Computed values

| Compound | System | Functional | Remark | Energy measured from that of the AbA BcB registry [meV per unit cell] | van der Waals gap (distance between facing atomic planes) [Å] |
|---|---|---|---|---|---|
| intermediate structure of parallel bilayer WSe2 halfway between the AbA BcB and AbA CaC configurations | under -2% biaxial strain, stacking listed bottom to top, anions in uppercase | rev-vdW-DF2 | not checked against measurements; sensitive to the choice of valence shells | 14.91 | 3.324 |